DFT results

Q: What does r²SCAN+rVV10 give for a 4-layer GaS slab stacked AbbA BccB AbbA BaaB from bottom to top (stacking listed bottom to top, anions in uppercase) (remark: not checked against measurements)?
A: The valence band maximum relative to the vacuum above (at 0.07 of the way from Γ to K) is -5.963 eV, the share of the valence band maximum on layer 1 from the bottom is 14 %, the share of the valence band maximum on layer 2 from the bottom is 38 %, the share of the valence band maximum on layer 3 from the bottom is 36 %, the share of the valence band maximum on layer 4 from the bottom is 12 % and the conduction band minimum relative to the vacuum above (at M) is -3.881 eV.

Q: What does HSE06 give for the Mg$_{\mathrm{Hf}}$–W$_{\mathrm{Hf}}$ pair in ZrHfO$_4$ (space group Pc, no. 7) (polar orthorhombic phase, Hf and Zr in alternate (001) planes, charge -1, spin 1/2, about C1 symmetry, nucleus: W with 7 O at 1.92 to 2.27 Å, part of the defect and with the most spin)?
A: The net spin on the atom (in its Voronoi cell) is 0.754 electrons, the net s spin on the atom (in its PAW sphere) is 0.041 electrons, the net p spin on the atom (in its PAW sphere) is 0.003 electrons and the net d spin on the atom (in its PAW sphere) is 0.737 electrons.

Task: estimate the B3LYP-D4/C-PCM result for the second intermediate in the aqueous cleavage of the Si-O bond of Si(CH3)2(OH)-OSiH3 (a cluster model of a low-k organosilicate) by H2PO4⁻ (3 further explicit waters, etchant at 1 mol/L, associative path; at this point: adduct).
Answer: Si-O distance (bond to the leaving group) 1.778 Å

Q: What does HSE06 give for the Si$_{\mathrm{Ga}}$–V$_{\mathrm{Ga}}$ pair in zinc-blende GaP (charge -1, spin 1/2, about C1 symmetry, nucleus: Si with 4 P at 2.22 to 2.30 Å, part of the defect, 4.54 Å from the atom with the most spin) (remark: the isotropic part lacks core polarization)?
A: The principal ²⁹Si hyperfine value (smallest in size) is 1.81 MHz, the principal ²⁹Si hyperfine value (middle in size) is 2.21 MHz and the principal ²⁹Si hyperfine value (largest in size) is 2.48 MHz.

Q: What does r²SCAN on r²SCAN+rVV10 geometries give for a surface Si atom (bonded to 4 Si, and to N of the adsorbate; 0.1 Å above the adsorbate-free surface's top heavy atom) beside intact adsorbed SiMe3(NMe2) on clean silicon (111) surface with its 2×2 adatom–rest-atom reconstruction (coverage 0.65 × 10¹⁴ cm⁻²) (remark: the real surface's full reconstruction is left out)?
A: The Bader charge of Si (ground state) is 0.38 e and the Bader charge of Si (with the core hole, counting its charge) is -0.42 e.

Q: What does HSE06 give for the C$_{\mathrm{Si}}$–V$_{\mathrm{Si}}$ pair in zinc-blende SiC (ground-state configuration in each charge state) (remark: the spin is unsure; not checked against measurements)?
A: The relaxation volume (charge -1, Fermi level at the valence band top) is -7.6 Å³, the relaxation volume (charge -1, Fermi level at the conduction band bottom) is -7.2 Å³, the slope of the formation energy with tensile biaxial strain in the (001) plane (charge -1, Fermi level at the valence band top, minimum over orientations) is 92 meV/%, the slope of the formation energy with tensile biaxial strain in the (001) plane (charge -1, Fermi level at the valence band top, maximum over orientations) is 172 meV/%, the slope of the formation energy with tensile strain under uniaxial stress along [110] (charge -1, Fermi level at the valence band top, minimum over orientations) is 21 meV/% and the slope of the formation energy with tensile strain under uniaxial stress along [110] (charge -1, Fermi level at the valence band top, maximum over orientations) is 103 meV/%.

Q: What does HSE06 on r²SCAN geometries give for a Ga atom (bonded to 5 O; 3.31 Å from the defect) at interstitial H (charge -1; as H on metal; nearest metals Ga at 1.6 Å, Zn at 1.8 Å, Ga at 3.1 Å, In at 3.2 Å and Ga at 3.3 Å) in a-InGaZnO (In:Ga:Zn = 1:3:2) (remark: such values missed their lab check; a learned potential made the glass; usually not the lowest form at this charge)?
A: The quadrupole coupling C_Q of ⁷¹Ga is 15.9 MHz.

Task: estimate the HSE06 result for the point defect Hg$_{\mathrm{Sn}}$ in cassiterite (SnO$_2$) (charge 0, spin 1, about D2h symmetry, nucleus: O with 3 Sn at 2.06 to 2.07 Å, 4.68 Å from the atom with the most spin, mean of 2 alike).
Answer: isotropic ¹⁷O hyperfine coupling a -4.67 MHz, axial ¹⁷O hyperfine coupling b (A∥ = a + 2b) -2.37 MHz, quadrupole coupling eQVzz/h of ¹⁷O 6.74 MHz, field-gradient asymmetry η 0.18, net spin on the atom (in its Voronoi cell) 0.026 electrons and net s spin on the atom (in its PAW sphere) 0.001 electrons

Task: estimate the harmonic transition-state theory on optB88-vdW//rev-vdW-DF2 result for the reaction Zr(CH3O)(MeCp)* → Zr(CH3O)* + (MeCp)* on Al-terminated D023-ZrAl3(110) (remark: the same calculation in rev-vdW-DF2 missed its lab check on barriers; DFT didn't follow the whole path; the saddle is mainly another motion than the bond's breaking).
Answer: log10 of the forward rate constant in s⁻¹ (200 °C) -5.2, log10 of the forward rate constant in s⁻¹ (300 °C) -1.7, log10 of the forward rate constant in s⁻¹ (400 °C) 0.7 and log10 of the backward rate constant in s⁻¹ (300 °C, per site at unit coverages) 8.2

Task: estimate the HSE06 result for the point defect N$_{\mathrm{O}}$ in Aurivillius-phase Ta$_2$Bi$_2$SrO$_9$ (space group Cmc2$_1$, no. 36) (Wyckoff 8b site, 1-fold coordinated by Ta, mean neighbour distance 1.89 Å).
Answer: distance from the N atom to its nearest neighbour, O (charge +5) 1.21 Å, displacement of the N atom from the lattice site (charge +5) 0.42 Å, distance from the N atom to its nearest neighbour, Ta (charge -1) 1.88 Å and displacement of the N atom from the lattice site (charge -1) 0.09 Å

Q: What does PBEsol give for ZnO:Hf with compensating cation vacancies, layered hexagonal with the layers fixed flat, cation-site fractions 4.17% Hf and 4.17% vacant (stress-free, Zn$_{44}$Hf$_2$O$_{48}$ SQS supercell, one configuration) (remark: not checked against measurements)?
A: The lattice constant a is 3.423 Å and the lattice constant c is 4.486 Å.

Task: estimate the r²SCAN result for an In atom (bonded to 6 O; 3.86 Å from the defect) at an O vacancy holding one H (charge +1; as H on metal; the missing O was bonded to 2 Ga and 1 Zn; nearest metals Ga at 1.7 Å, Zn at 2.1 Å, Ga at 2.8 Å, Zn at 2.9 Å and In at 3.4 Å) in amorphous In-Ga-Zn oxide (In:Ga:Zn = 2:1:2) (remark: not checked against measurements; a learned potential made the glass; includes a lasting rearrangement of the glass; without the cell's charged background, about 0.2 eV higher per unit of positive charge; with the core hole its sign may differ).
Answer: initial-state In 1s binding-energy shift (relative to its element's mean in the defect-free film) -0.31 eV and initial-state In 1s binding-energy shift (relative to the same atom without the defect) 0.07 eV

Task: estimate the LAK on r²SCAN geometries result for Mg-substituted InAlP$_2$ (P-4m2, 3.12% of In atoms replaced, dopant density 3.4×10²⁰ cm⁻³) (ordered alloy, periodically repeated neutral dopants, lattice constants fixed at the undoped r2SCAN values, no SOC) (remark: not checked against measurements).
Answer: Fermi level below the valence band edge (undoped host with as many holes in jellium) 0.141 eV

Q: What does DD-r²SCAN give for the point defect Au$_{\mathrm{Ga}}$ in zinc-blende GaAs (total magnetic moment 1 μB for q = -1 and 0 μB for q = -2) (remark: such values missed their lab check)?
A: The vertical emission energy if radiative (electron capture at charge -1) is 0.46 eV, the vertical photoionization energy (electron release from charge -2) is 0.69 eV, the vertical emission energy if radiative (hole capture at charge -2) is 0.66 eV and the vertical photoionization energy (hole release from charge -1) is 0.89 eV.

Task: estimate the r²SCAN+rVV10 on rescaled r²SCAN geometries result for F at a vacancy trap on the C sublattice of Mo$_2$C (space group Pbcn, no. 60) (F adjacent to 4 Mo and 2 C, including the cost of creating the C vacancy, relative to gas-phase F$_2$ and pure carbon) (remark: not checked against measurements).
Answer: solution energy (without zero-point energy) 0.57 eV and solution energy (with zero-point energy from r2SCAN) 0.62 eV

Task: estimate the PBEsol on HSE06 geometries result for the La$_{\mathrm{Zr}}$–Ti$_{\mathrm{Zr}}$ pair in monoclinic ZrO$_2$ (charge -2, spin 1/2, about C1 symmetry, nucleus: Zr with 7 O at 2.05 to 2.32 Å, 3.55 Å from the atom with the most spin) (remark: hardly checked against measurements for such a metal; the isotropic part is numerically unsure by about 3 MHz; the isotropic part lacks core polarization).
Answer: isotropic ⁹¹Zr hyperfine coupling a -4.13 MHz